{"formula": "InGa3PSb2As", "sg": "Pmm2", "case": "uniaxial strain ∥ [001]: -1%", "xc": "r2SCAN+D3(BJ)-ATM", "mean atomic volume [Å³/atom]": 26.0}
{"formula": "LiAgIn2", "sg": "Fm-3m", "xc": "vdW-DF", "mean atomic volume [Å³/atom]": 22.2}